Q: What does r2SCAN meta-GGA give for Sc$_6$In$_3$P$_2$N (C2/m, #12)?
A: The mean nearest-neighbour (NN) distance of nitrogen for a coordination number of 6 is 2.298 Å and the mean nearest-neighbour (NN) distance of phosphorus for a coordination number of 6 is 2.536 Å.